Calculated properties

Na2CO3 (space group P63/mmc), -0.5% biaxial strain in the (0001) plane
functional: BEEF-vdW
computed band-gap energy: 3.4 eV

NiSe2 (space group P63/mmc)
functional: optB86b-vdW
density of states within about 0.2 eV of the Fermi energy: 0.574 states/eV per atom

ordered Zn0.5Cd0.5P4 (space group #2)
functional: PET-MAD-S 1.6 (machine-learned potential)
lowest zone-centre optic mode frequency (negative when imaginary): -41.09 cm-1

Cd2Zn4S3Se3 (space group #156)
functional: r2SCAN
volume: 23 Å3/atom

anatase TiO2
functional: PBEsol
lowest zone-centre optic mode frequency (negative when imaginary): 139.6 cm-1
direction-averaged optical dielectric constant: 6.716
orientationally averaged refractive index in the long-wavelength limit: 2.591
n_e − n_o: -0.113
measured: electronic permittivity = 6.25 (anatase, at 600 nm), refractive index = 2.554 (anatase, at 589 nm), size of the birefringence = 0.07 (anatase, single crystal, at 589 nm)

Ta5Mn4Fe (space group P4/mmm), at 16 GPa
functional: PBEsol
net spin moment: 0.1 μB/atom

UPt (space group Cmcm), +1.2% biaxial strain in the (001) plane
functional: WC
remark: doubtful: a label or description may not fit the structure that was computed
net spin moment: 0.5 μB/atom
measured: unstrained UPt (CrB type, Cmcm): saturation moment per atom = 0.1 μB (approximate, magnetization)

Fe3Ir (space group #123)
functional: r2SCAN
density of states within about 0.2 eV of the Fermi energy: 0.324 states/eV per atom
mean magnitude of the group velocity on the Fermi surface: 5.087 10⁵ m/s
spin polarization P close to the Fermi level: -21.52 %
largest local magnetic moment (spin contribution): 3.133 μ_B